Calculated properties

orthorhombic titanium monosilicide (space group Pnma), (111) face, outer planes as cut: Ti/Si/Ti/Ti at depths of 0.0/0.1/0.4/0.7 Å, axes: 6.5 × 3.6 × 5.0 Å | r²SCAN+rVV10//rev-vdW-DF2 (remark: not checked against measurements) | surface energy (at mid-range chemical potentials): 2.5 J/m^2
the gas-phase dissociative electron attachment e⁻ + CrF4 → CrF3 + F⁻ | r²SCAN-D4//ωB97X-D3(BJ) (remark: not checked against measurements) | thermochemical reaction threshold ΔE(0 K): 1.07 eV
β-Si3N4(0001) surface terminated with 6.0 NH2 and 6.0 NH per nm², band of the antisymmetric N-H stretch of weakly hydrogen-bonded NH2 bonded to Si (4 modes per cell) at the reacting site after the step N-H* + MoF6 → N-MoF5* + HF, cell area 1.5 nm² | PBEsol (remark: the product may have lower forms) | mean internuclear distance r of the bonds taking part in the stretch: 1.021 Å
gas-phase dissociative ionization e⁻ + GaMe(NHMe) → Ga(NHMe)⁺ + CH3 + 2 e⁻ | PBE0-D3(BJ)//ωB97X-D3(BJ) (remark: not checked against measurements) | thermochemical reaction threshold ΔE(0 K): 8.91 eV
a-GaZnO (Ga:Zn = 2:1), Ga atom (neighbours O at 1.80, 1.82, 1.87 and 1.91 Å; nearest metal Ga at 3.20 Å; 4.25 Å from the defect) at an O vacancy (charge +1; the missing O was bonded to 2 Ga and 1 Zn; nearest metals Zn at 1.9 Å, Ga at 1.9 Å, Ga at 2.5 Å, Ga at 3.1 Å and Ga at 3.2 Å) | LAK on r²SCAN geometries (remark: not checked against measurements; a learned potential made the glass; the isotropic part lacks core polarization; this form is never the stable one in HSE06) | isotropic hyperfine coupling a_iso of gallium-69: 53.1 MHz | ⁶⁹Ga principal HFCC (smallest in magnitude): 49.5 MHz | intermediate-magnitude ⁶⁹Ga A-tensor principal component: 49.8 MHz | gallium-69 principal hyperfine parameter A of largest magnitude: 60.1 MHz
bare Ru(0001), ordered monolayer of the carboxylic acid C12H24O2 (R-COOH → RCOO* + ½ H2, R = undecyl), 5.29 molecules per nm², 1 per cell | r²SCAN+rVV10 on rev-vdW-DF2 geometries (remark: not checked against measurements) | average reaction energy per adsorbate (uncoated surface and gas as reference, negative = favourable): -2.26 eV | substrate work function before coating: 5.16 eV
a-InZnO (In:Zn = 2:1), In atom (bonded to 5 O; to 6 O without the defect; 2.91 Å from the defect) at interstitial H (charge +1; as a hydroxyl; nearest metals Zn at 2.4 Å, In at 2.7 Å, In at 2.7 Å, Zn at 2.8 Å and In at 2.9 Å) | LAK on r²SCAN geometries (remark: such values missed their lab check, which had only other elements; a learned potential made the glass; includes a lasting rearrangement of the glass) | ¹¹⁵In quadrupolar coupling constant C_Q: 276 MHz
low-density amorphous form of SiO2, one Kr atom, diffusion bottleneck of a single cell, in an Si8O8 ring, centered 2.72 Å from the closest atom of the guest-free glass, closest contact d(Kr–O) = 2.95 Å | r²SCAN on r²SCAN+rVV10 geometries (remark: not checked against measurements; the glass is a bond-switching model) | energy barrier for permeation from the gas phase to the highest saddle point on the most favourable path through the glass: 0.36 eV | diffusion barrier (highest point on the lowest-barrier path through the glass, relative to the lowest-energy site): 0.48 eV
low-density amorphous InGaZnO4 (5.53 g/cm³), O atom (bonded to 1 In and 2 Ga; 3.58 Å from the defect) at interstitial H (charge +1; as a hydroxyl; nearest metals Zn at 2.4 Å, Ga at 2.5 Å, Ga at 2.5 Å, In at 2.6 Å and In at 3.0 Å) | LAK on r²SCAN geometries (remark: such values missed their lab check; a learned potential made the glass) | ¹⁷O quadrupolar coupling constant C_Q: 5.22 MHz
MeOH adsorbed on 4H-SiC(0001), with one OH on each top Si atom, non-dissociative adsorption, θ = 1.02 nm⁻² | ωB97M-V//r²SCAN+rVV10 (remark: not checked against measurements; an idealized termination) | adsorption energy (negative if bound): -0.47 eV
hexagonal WC (space group P-6m2) | r²SCAN+SOC (remark: not checked against measurements) | λ: 0.157 | electron–phonon transport coupling parameter λtr for current along a: 0.167 | λtr,c: 0.160 | Allen-Dynes logarithmic average phonon frequency: 43.0 meV
an O vacancy near the interface of Hf0.5Zr0.5O2/SiO2 on Si(001), 2.6 Å into the amorphous SiO2 from interface 3, the second interface of SiO2 with Hf0.5Zr0.5O2, at a site bonded to 1 Hf + 1 Si | r2SCAN (remark: one site in one model; shallow levels aren't counted) | q(EF = E_VBM), Si: 1 e | stable charge q with the Fermi energy at the bottom of the Si conduction band: 0.00 e
the gas-phase reaction SiMe3(NEt2) → SiMe3 + NEt2 | a collision-limit estimate on ωB97M(2)//PBE0-D3(BJ) (remark: not checked against measurements) | log10(k∞,max/s⁻¹) at 200 °C: -24.4 | log10(k∞,max/s⁻¹) at 300 °C: -16.7 | log10(k∞,max/s⁻¹) at 400 °C: -11.3
gaseous MoCl2(NCMe)2⁻, anion of: bis(acetonitrile)dichloromolybdenum | ωB97M-V//ωB97X-D3(BJ) (remark: a ground state's spin is unsure; the ion is at best metastable) | multiplicity of the most stable spin state: 4
cubic LiPt7 (space group Fm-3m), r2SCAN lattice parameters and atomic positions | r2SCAN | areal ballistic conductance for transport normal to the (001) plane: 1.39 ×10¹⁵ S/m² | areal ballistic conductance for transport normal to the (110) plane: 1.39 ×10¹⁵ S/m² | areal ballistic conductance for transport normal to the (111) plane: 1.31 ×10¹⁵ S/m²
amorphous Si2N2O, reaction Si-O + HF → Si-F + H-O of one molecule with one Si-O bond, at one 1.62 Å bond picked for a low transition state, with the attacked Si bonded to 2 O and 2 N, and the leaving O to 2 Si at an angle of 94° to the bond, in the product | r²SCAN+rVV10 (remark: a learned potential made the glass; other bonds change too; the molecule splits at another bond first; the attacked bond doesn't fully break) | distance between the attacked Si and the leaving O: 1.74 Å | interatomic distance from the attacked Si center to the F of the reacting molecule: 2.07 Å | d(F_molecule–H_transferred): 2.11 Å | distance d(O–H) between the leaving and transferred atoms: 0.97 Å
one N atom replacing one O atom in amorphous In-Ga-Zn oxide (In:Ga:Zn atomic ratio 3:1:2), O site, first-shell In at 2.10, 2.18, 2.21 and 2.27 Å in the undefected cell | HISS (remark: a learned potential made the glass; not checked against measurements, and a related check on crystals missed; one site in one model; includes a lasting rearrangement of the glass) | (1+/1−) thermodynamic transition level below the conduction band edge: 1.17 eV | (1+/1−) thermodynamic transition level above the valence band edge: 2.01 eV
AlH(CH3)2_ad on the Al3Sc(111) facet terminated by both Al and Sc in the presence of 16.4 preadsorbed aluminum atoms per nm², surface cell area 1.16 nm² | rev-vdW-DF2 (remark: the surface itself rearranges; the layer rearranges into a lower form than its reference; an adsorbed state may be short-lived) | shortest aluminum-aluminum bond from adsorbate to surface: 2.68 Å | shortest H–Al bond length between adsorbate and surface: 1.69 Å | d(Al–C) in the adsorbate: 1.97 Å | d(Al–H) in the adsorbate: 1.82 Å
bare α-Al2O3(0001), ordered monolayer of the thiol C2H6S (R-SH → RS* + H*, R = ethyl, H* on a surface anion), 2.56 molecules per nm², 1 per cell | optB88-vdW on rev-vdW-DF2 geometries (remark: not checked against measurements) | average reaction energy per adsorbate (uncoated surface and gas as reference, negative = favourable): -1.70 eV
the gas-phase reaction RuO4 + cyclo[NHSiH2NHSiH2] → RuO3(cyclo[NSiH2NHSiH2])(OH), second reactant: a molecular model of a silazane ring of two Si; surface modeled: silicon nitride | transition-state theory with Eckart tunneling on r²SCAN-D4//ωB97X-D3(BJ) (remark: not checked against measurements; a structure keeps a stray imaginary mode; spin-contaminated) | log₁₀ of the rate coefficient in cm³ molecule⁻¹ s⁻¹ at 100 °C in the high-pressure limit: -29.4 | log₁₀ of the rate coefficient in cm³ molecule⁻¹ s⁻¹ at 200 °C in the high-pressure limit: -26.2 | log₁₀ of the rate coefficient in cm³ molecule⁻¹ s⁻¹ at 300 °C in the high-pressure limit: -24.0 | log₁₀ of the rate coefficient in cm³ molecule⁻¹ s⁻¹ at 400 °C in the high-pressure limit: -22.5
CF on the bare TiN(100) surface, non-dissociative adsorption, θ = 0.86 nm⁻² | vdW-DF2 (remark: at best metastable, as a reacted form is lower in r2SCAN+rVV10) | shortest bond from adsorbate C to surface Ti: 2.24 Å
amorphous In-Ga-Zn oxide (In:Ga:Zn = 1:3:6), O atom (bonded to 1 In and 3 Zn; 3.13 Å from the defect) at an O vacancy holding two H (charge 0; as two H on metals; the missing O was bonded to 1 In, 1 Ga and 1 Zn; nearest metals Ga at 2.2 Å, Zn at 2.2 Å, In at 2.3 Å, Zn at 3.3 Å and Zn at 3.5 Å) | LAK on r²SCAN geometries (remark: such values missed their lab check; a learned potential made the glass) | ¹⁷O quadrupolar coupling constant C_Q: -1.91 MHz
P substituting for one Si atom in the outermost atomic layer of Si-terminated Mo3Si(110) | rev-vdW-DF2 (remark: this method missed its lab check on pure metals) | ΔE for host + PH3(g) → host with P in place of one Si + 3/2 H2(g) + Si(s): -1.14 eV | segregation energy relative to the equivalent site 3.2 Å below the surface (negative if this site is favored): -1.33 eV
interstitial hydrogen near the GeO2/Ge(001) heterointerface, 3.7 Å inside a-GeO2 from interface 1, O coordination number 1 (q = +1) and 1 (q = -1) | HISS (remark: one site in one model; the H stays a proton, with its electrons on the stack's own atoms; the same calculation in HSE06 missed its lab check) | defect effective U parameter centered on charge state 0: 0.15 eV
the gas-phase dissociative ionization e⁻ + Ru(NH3) → Ru⁺ + NH3 + 2 e⁻ | CCSD(T)//ωB97X-D3(BJ) (remark: not checked against measurements; a ground state's spin is unsure; an atom's spin-orbit lowering may be too small) | thermochemical reaction threshold ΔE(0 K): 7.61 eV
insertion MoO2I2(g) + SiCl2(g) → MoO2(SiCl2I)I(g) | r²SCAN-D4//ωB97X-D3(BJ) (remark: the same calculation in ωB97M-V missed its lab check on activation energies; a lower saddle may exist) | enthalpy of the singlet transition state for step 2 of 2 relative to the separated reactants at 298 K: -85.2 kJ/mol
MoOCl4* → MoOCl3* + Cl* on Mo(110) precovered with 5.3 O/nm², surface cell area 1.12 nm² | harmonic transition-state theory on RPBE//rev-vdW-DF2 (remark: the layer rearranges into a higher form than its reference, and a lower one may exist; an adsorbed state may be short-lived; it may split as it lands) | log10 k_fwd (s⁻¹) at 200 °C: 12.4 | log10 k_fwd (s⁻¹) at 300 °C: 12.4 | log10 k_fwd (s⁻¹) at 400 °C: 12.4
gaseous MoCl4 | ωB97M-V//ωB97X-D3(BJ) | lowest-energy spin multiplicity: 3
the gas-phase dissociative electron attachment e⁻ + RuO2I → RuO2⁻ + I | ωB97M-V//ωB97X-D3(BJ) (remark: not checked against measurements; unsure, as CCSD(T) disagrees) | thermochemical reaction threshold ΔE(0 K): -0.38 eV
clean GaN(10-10) surface, etch step *NH2 + *NH → *N + NH3(g) (NH3 forming from NH2 and a neighbouring NH; once the site has reacted with 3 HF), 0.99 nm² surface cell | rev-vdW-DF2//r²SCAN+rVV10 (remark: not checked against measurements; a better way to the gas may need less) | desorption energy of the gas-phase product: 1.73 eV
8-formula-unit anatase TiO2 cell containing 1 substitutional Sc_Ti and 1 interstitial H_i, most stable configuration found, fully relaxed cell, Cm symmetry, parent anatase axes a ≤ b | LDA (remark: not checked against measurements; includes local shifts around the defects) | mean Ti polar displacement ⟨ua⟩: 0.022 Å | b component of the average Ti polar displacement: 0.000 Å | average polar displacement of Ti along c: 0.008 Å | polarization estimated from nominal ionic charges: 1.3 μC/cm²
GaCl3 adsorbed on the hydroxylated monoclinic ZrO2 (-111) surface (4.5 bridging OH/nm²), non-dissociative adsorption, θ = 0.75 nm⁻² | HSE06-D3//r²SCAN+rVV10 (remark: not checked against measurements; counts from the monomer, though the vapour can be largely dimers; a bond of the surface opens) | adsorption energy (negative if bound): -3.18 eV